When Sb₄N₃F₃ in C2/m, #12 is calculated with GGA-PBE (remark: doubtful: the gap is so narrow that the bands may be inverted), the effective mass of electrons is 0.38 m_e. We ran r²SCAN on intermetallic Ta₃Al₅ in Pmmm, #47 (-1.2% biaxial strain in the (010) plane) and found that its average DOS within approximately ±0.2 eV of the Fermi level is 0.476 states/eV per atom, its E(ε) − E(0) is 3.465 meV/atom and its ⟨σ∥⟩ (tension positive) is -2.828 GPa.